C-decorated Σ5 (210)[001] symmetric tilt GB in face-centred cubic Ir, 1.21 at/nm² of solute | DFT (PBEsol) (remark: the same calculation in r2SCAN missed its lab check) | minimum segregation energy over all sites, relative to the most stable bulk Ir site (negative if bound) -1.71 eV